Computed values

Calculations on cubic cesium germanium tribromide in Pm-3m with HSE06@PBE yield a theoretical Eg of 1.00 eV.

With GFN1-xTB (tight binding), we obtain for zinc-blende CuCl in F-43m (+1.5% biaxial strain in the (110) plane) a strain-induced change in total energy of 2.059 meV/atom and a mean in-plane stress σ∥ (positive = tensile) of 1.058 GPa.

Calculations on GaAl6N7 in R3m (-1.5% biaxial strain in the (0001) plane) with DFT-LDA yield a CBM effective mass of 0.37 m0.

With PET-MAD-S 1.6 (machine-learned potential), we obtain for calcium nitride fluoride (Ca2NF) in P-3m1 a minimum optical phonon frequency ω_min at the Γ point (imaginary modes negative) of 44.26 cm-1.

With LDA+U, we obtain for layered LiTiO2 in R-3m a theoretical Eg of 0.00 eV.

With LDA (VWN), we obtain for TiNiSi2 in P4/mmm (+1% biaxial strain in the (001) plane) a theoretical Eg of 0.00 eV.

Calculations on a 2D slab of WTaTe4 with DFT-LDA yield a theoretical Eg of 0.00 eV.

Calculations on CsSnI2Br in P4/mmm ((001) plane strained biaxially by +2.4%, remaining dimensions unchanged) with DFT-LDA (remark: without LO-TO splitting) yield a highest phonon wavenumber at q = 0 (without LO–TO splitting) of 53 cm-1.

Calculations on In2NSb in P-4m2 with PET-MAD-S 1.6 (machine-learned potential) yield an atomic volume of 23.8 Å3/atom.

With rev-vdW-DF2, we obtain for BaSnCO in P3m1 a minimum optical phonon frequency ω_min at the Γ point (imaginary modes negative) of 63.29 cm-1.

Calculations on Zn4Se2STe in Pm (+0.75% biaxial strain in the (010) plane) with PBE+D4 yield a reciprocal of the direction-averaged inverse hole effective mass of 0.239 m0.

When Si (Fd-3m) is measured, the bulk modulus is 102 GPa (diamond structure, single crystal). Calculations on diamond cubic silicon in Fd-3m with GGA-PBE yield a bulk modulus B0 of 89 GPa.

With HSEsol, we obtain for ScGa3O6 in P-3m1 (constrained to the ScIn3O6 lattice) a theoretical Eg of 2.25 eV.

Calculations on ordered In0.25Ga0.75Se0.75S0.25 in P3m1 with HSE06@PBE yield a theoretical min. direct gap of 1.413 eV.

Calculations on Pb2HfSnO6 in P4mm (under 10 GPa pressure) with mBJ yield a theoretical min. direct gap of 3.728 eV.

Calculations on Mg5CdO6 in C2/m (+0.75% (001) biaxial strain) with GGA-PBEsol yield a reciprocal of the direction-averaged inverse hole effective mass of 1.302 m0, a strain-induced change in total energy of 1.059 meV/atom and a mean in-plane stress σ∥ (positive = tensile) of 2.513 GPa.